{"compound": "Sc2InBiO6 (scandium indium bismuth oxide)", "space_group": "Cm, no. 8", "method": "SCAN", "effective mass of electrons [m₀]": 1.42}
{"compound": "hafnium tetrachloride", "space_group": "P2/c, no. 13", "method": "DFT-LDA", "remark": "doubtful: the differences between the cells may be largely numerical noise or rounding", "effective mass of electrons [m₀]": 2.55}
{"compound": "SnPtS4 (tin platinum sulfide)", "space_group": "C2/m, no. 12", "system": "(001)-plane biaxial strain: +1.5%", "method": "PBE+D3(BJ)", "effective mass of electrons [m₀]": 0.43}
{"compound": "InSbSeTe2", "system": "freestanding sheet, biaxial in-plane strain ε = +3%", "method": "PW91", "effective mass of electrons [m₀]": 0.33}
{"compound": "Ba2ZrSnO6 (barium zirconium tin oxide)", "space_group": "Fm-3m, no. 225", "system": "applied [001]–[110] shear of +1.2%", "method": "rev-vdW-DF2", "remark": "doubtful", "effective mass of electrons [m₀]": 0.46}
{"compound": "TiBr4", "space_group": "C2/c", "system": "+1.2% biaxial strain in the (001) plane", "method": "r2SCAN+D3(BJ)", "effective mass of electrons [m₀]": 4.19}
{"compound": "AlIn3Sb2P2", "space_group": "Cmm2", "system": "at 3 GPa", "method": "DFT (PBEsol)", "remark": "doubtful: the gap is so narrow that the bands may be inverted", "effective mass of electrons [m₀]": 0.06}
{"compound": "In3Se2S", "system": "freestanding sheet", "method": "r2SCAN+D3(BJ)", "effective mass of electrons [m₀]": 0.22}